DFT results

Q: What does DFT-r2SCAN give for the strontium palladium tin antimonide Sr2Pd4SnSb3 in P-4m2, no. 115?
A: The ε2^inter(3 eV) is 5.9 and the ε2^inter(5 eV) is 7.2.

Task: estimate the DFT-r2SCAN result for SrPd3AgAu in P-6m2.
Answer: ε2^inter(0.5 eV) 36, ε2^inter(0.75 eV) 25, ε2^inter(1 eV) 25, ε2^inter(1.25 eV) 29, ε2^inter(1.5 eV) 24 and ε2^inter(2 eV) 19

Q: What does DFT-r2SCAN give for the Mg-Rh-Ir compound MgRhIr2 in Imm2, no. 44?
A: The ε2^inter(0.5 eV) is 65, the ε2^inter(0.75 eV) is 70, the ε2^inter(1 eV) is 51, the ε2^inter(1.25 eV) is 44, the ε2^inter(1.5 eV) is 43 and the ε2^inter(2 eV) is 33.

Task: estimate the r2SCAN+rVV10 result for the Sr-Hg-Bi compound Sr2HgBi2 in Cmc2_1, no. 36.
Answer: ε2^inter(3 eV) 16 and ε2^inter(5 eV) 5.0

Task: estimate the DFT-r2SCAN result for Zr2MoB2 in P4/mbm.
Answer: ε2^inter(0.5 eV) 62, ε2^inter(0.75 eV) 43, ε2^inter(1 eV) 36, ε2^inter(1.25 eV) 29, ε2^inter(1.5 eV) 20 and ε2^inter(2 eV) 13

Q: What does DFT-r2SCAN give for the Ni-Ti-In compound Ni2TiIn in P4/mmm, no. 123?
A: The ε2^inter(3 eV) is 20 and the ε2^inter(5 eV) is 9.9.

Task: estimate the DFT-r2SCAN result for NbRhSi in Pnma.
Answer: ε2^inter(3 eV) 18 and ε2^inter(5 eV) 9.6

Task: estimate the DFT-r2SCAN result for cubic Laves phase Al2Tm.
Answer: ε2^inter(0.5 eV) 58, ε2^inter(0.75 eV) 34, ε2^inter(1 eV) 23, ε2^inter(1.25 eV) 24, ε2^inter(1.5 eV) 34 and ε2^inter(2 eV) 39

Task: estimate the DFT-r2SCAN result for the barium magnesium zinc silicide BaMgZnSi2 in I-4m2, no. 119.
Answer: ε2^inter(0.5 eV) 19, ε2^inter(0.75 eV) 9.8, ε2^inter(1 eV) 9.3, ε2^inter(1.25 eV) 12, ε2^inter(1.5 eV) 17 and ε2^inter(2 eV) 17

Task: estimate the DFT-r2SCAN result for the Pt-Cu-Au compound PtCu9Au2 in P4/mmm, no. 123.
Answer: ε2^inter(3 eV) 8.4 and ε2^inter(5 eV) 5.0

Q: What does DFT-r2SCAN give for Ho6Mn23 in Fm-3m?
A: The ε2^inter(0.5 eV) is 36, the ε2^inter(0.75 eV) is 40, the ε2^inter(1 eV) is 35, the ε2^inter(1.25 eV) is 32, the ε2^inter(1.5 eV) is 32 and the ε2^inter(2 eV) is 21.

Q: What does DFT-r2SCAN give for the Zr-Ni-Al compound ZrNi2Al3 in P6/mmm, no. 191?
A: The ε2^inter(0.5 eV) is 26, the ε2^inter(0.75 eV) is 22, the ε2^inter(1 eV) is 19, the ε2^inter(1.25 eV) is 19, the ε2^inter(1.5 eV) is 21 and the ε2^inter(2 eV) is 20.

Q: What does DFT-r2SCAN give for Mg5Au4Sn in P4/mmm?
A: The ε2^inter(0.5 eV) is 119, the ε2^inter(0.75 eV) is 59, the ε2^inter(1 eV) is 34, the ε2^inter(1.25 eV) is 28, the ε2^inter(1.5 eV) is 22 and the ε2^inter(2 eV) is 10.

Task: estimate the DFT-r2SCAN result for the Nb-Mo compound Nb5Mo in Cmmm, no. 65.
Answer: ε2^inter(0.5 eV) 97, ε2^inter(0.75 eV) 31, ε2^inter(1 eV) 19, ε2^inter(1.25 eV) 18, ε2^inter(1.5 eV) 19 and ε2^inter(2 eV) 23

Q: What does DFT-r2SCAN give for NbNi4Cu in F-43m?
A: The ε2^inter(0.5 eV) is 111, the ε2^inter(0.75 eV) is 101, the ε2^inter(1 eV) is 48, the ε2^inter(1.25 eV) is 53, the ε2^inter(1.5 eV) is 45 and the ε2^inter(2 eV) is 21.

Task: estimate the DFT-r2SCAN result for the tungsten ruthenium phosphide WRuP in Pnma, no. 62.
Answer: ε2^inter(3 eV) 21 and ε2^inter(5 eV) 13

Q: What does DFT-r2SCAN give for the Ti-Rh-Cu compound Ti4RhCu in Cmmm, no. 65?
A: The ε2^inter(0.5 eV) is 81, the ε2^inter(0.75 eV) is 68, the ε2^inter(1 eV) is 45, the ε2^inter(1.25 eV) is 45, the ε2^inter(1.5 eV) is 35 and the ε2^inter(2 eV) is 31.

Q: What does DFT-r2SCAN give for SrPt2Zn2 in P4/nmm?
A: The ε2^inter(0.5 eV) is 43, the ε2^inter(0.75 eV) is 34, the ε2^inter(1 eV) is 39, the ε2^inter(1.25 eV) is 37, the ε2^inter(1.5 eV) is 32 and the ε2^inter(2 eV) is 18.

Task: estimate the DFT-r2SCAN result for VW4Cr5 in P4/mmm.
Answer: ε2^inter(3 eV) 27 and ε2^inter(5 eV) 20

Task: estimate the DFT-r2SCAN result for the scandium nickel silicide Sc3Ni2Si3 in Cmcm, no. 63.
Answer: ε2^inter(0.5 eV) 61, ε2^inter(0.75 eV) 38, ε2^inter(1 eV) 28, ε2^inter(1.25 eV) 22, ε2^inter(1.5 eV) 22 and ε2^inter(2 eV) 17

Q: What does DFT-r2SCAN give for Zr5N6 in C2/m?
A: The ε2^inter(3 eV) is 7.1 and the ε2^inter(5 eV) is 5.6.

Q: What does DFT-r2SCAN give for the Ti-Ni-Sn compound TiNi15Sn4 in P4/mmm, no. 123?
A: The ε2^inter(3 eV) is 11 and the ε2^inter(5 eV) is 7.7.

Q: What does DFT-r2SCAN give for Pd3Sn2As in Cmc21?
A: The ε2^inter(0.5 eV) is 100, the ε2^inter(0.75 eV) is 57, the ε2^inter(1 eV) is 43, the ε2^inter(1.25 eV) is 33, the ε2^inter(1.5 eV) is 30 and the ε2^inter(2 eV) is 21.

Q: What does DFT-r2SCAN give for the Ca-Rh-Zn compound CaRh2Zn3 in P6/mmm, no. 191?
A: The ε2^inter(3 eV) is 13 and the ε2^inter(5 eV) is 5.4.